DFT results

- a-InGaZnO<sub>4</sub> model prepared by cooling at 270 K/ps, O atom (bonded to 3 In and 1 Zn; 3.04 Å from the defect) at an O vacancy holding one H (charge +1; as H on metal; the missing O was bonded to 2 In, 1 Ga and 1 Zn; nearest metals Ga at 1.8 Å, In at 2.2 Å, In at 2.3 Å, Zn at 2.4 Å and In at 3.6 Å): LAK on r2SCAN geometries (remark: such values missed their lab check; a learned potential made the glass) quadrupole coupling C_Q of ¹⁷O 3.28 MHz